Within r2SCAN+rVV10//rev-vdW-DF2, the reaction CH3NC(CH3)NC* + O* → CH2NC(CH3)NC* + OH* on Ru(10-15) (remark: the same calculation in rev-vdW-DF2 missed its lab check) is found to have an activation energy relative to the separately adsorbed reactants of 1.52 eV.

Within rev-vdW-DF2, the reaction Mo((CH3)3CN)2(N(CH3)2)2* + O* → Mo(CH3C(CH2)(CH3)N)((CH3)3CN)(N(CH3)2)2* + OH* on Mo(110) (remark: this method missed its lab check) is found to have an activation energy relative to the separately adsorbed reactants of 1.59 eV.

the reaction CH3CHC(O)CHCHC* + O* → CH2CHC(O)CHCHC* + OH* on Rh(211) was studied in r2SCAN+rVV10//rev-vdW-DF2 (remark: the same calculation in rev-vdW-DF2 missed its lab check; the slab's lower magnetic state isn't used), where its activation energy relative to the separately adsorbed reactants equals 1.25 eV.

the reaction cyclo[C(CHCH)CHCHCHCH]* + O* → cyclo[C(CHC)CHCHCHCH]* + OH* on Ni(111) was studied in rev-vdW-DF2 (remark: this method missed its lab check), where its activation energy relative to the separately adsorbed reactants equals 1.28 eV.

Within optB88-vdW//rev-vdW-DF2, cyclo[C(CHCH)CHCHCHCH]* + O* → cyclo[C(CHC)CHCHCHCH]* + OH* on Ir(111) (remark: the same calculation in rev-vdW-DF2 missed its lab check) is found to have an activation energy relative to the separately adsorbed reactants of 1.44 eV.

the reaction NH3* + I* → NH2* + HI* on Si-terminated tetragonal MoSi2(112) was studied in RPBE//rev-vdW-DF2 (remark: a lower minimum lies just before the saddle), where its activation energy relative to the separately adsorbed reactants equals 1.27 eV.

Within r2SCAN+rVV10//rev-vdW-DF2, the reaction Co(EtCp)* + H* → Co* + EtCpH* on Co(0001) (EtCpH: 1-ethylcyclopentadiene) (remark: the same calculation in rev-vdW-DF2 missed its lab check; only an estimate, as no saddle converged) is found to have an activation energy relative to the separately adsorbed reactants of 2.32 eV.

Within rev-vdW-DF2, the surface reaction NH₂* + O* ⟶ NH* + OH* on the W(110) slab (remark: this method missed its lab check) is found to have an activation energy relative to the separately adsorbed reactants of 1.12 eV.

Within RPBE//rev-vdW-DF2, the elementary step NH* + O* → OH* + N* on IrAl(110) with mixed Al/Ir termination is found to have an activation energy relative to the separately adsorbed reactants of 1.57 eV.

Within r2SCAN+rVV10//rev-vdW-DF2, the ALD surface step Ti(CH₃)Cl₃* + H* → TiCl₃* + CH₄* on the Al-terminated γ-TiAl(110) slab (remark: the same calculation in rev-vdW-DF2 missed its lab check; a much lower path may exist; the slab's lower magnetic state isn't used) is found to have an activation energy relative to the separately adsorbed reactants of 1.55 eV.